DFT results

Calculations on CsAg2F6 in I422 with r2SCAN yield a volume of 17.9 Å3/atom.
Calculations on K2MnF6 in P-3m1 with r2SCAN+U yield a volume of 13.9 Å3/atom.
With r2SCAN, we obtain for V4Hf2H11 in R3, #146 a volume of 7.0 Å3/atom.
Calculations on CrFeLi2O4 in P-4m2, #115 with r2SCAN yield a volume of 8.8 Å3/atom.